Calculated properties

We ran DFT-HSE06 on V_{O} in ferroelectric orthorhombic HfO2 (defect charge -1, S = 1/2, O position (4 × Hf, d_avg = 2.18 Å), ~C1 point symmetry) (remark: the electron may be partly the host's own) and found that its total hafnium spin population is 0.70 electrons and its total oxygen spin population is 0.30 electrons.
We ran PBEsol on HSE06 geometries on N on O's site in HfSiO4 (I41/amd) (charge 0, spin 1/2, about Cs symmetry) and found that its total hafnium spin population is -0.01 electrons, its total nitrogen spin population is 0.78 electrons, its total oxygen spin population is 0.21 electrons and its total silicon spin population is 0.01 electrons.
When La_{Zr} in ordered Hf0.5Zr0.5O2 (Pc) (polar orthorhombic phase, Hf and Zr in alternate (001) planes, charge +1, spin 1, about C1 symmetry) is calculated with r2SCAN on HSE06 geometries (remark: a lower, rearranged state exists; the defect's images may have set the spin's place), the total hafnium spin population is -0.02 electrons, the total lanthanum spin population is 0.04 electrons, the total oxygen spin population is 2.02 electrons and the total zirconium spin population is -0.05 electrons.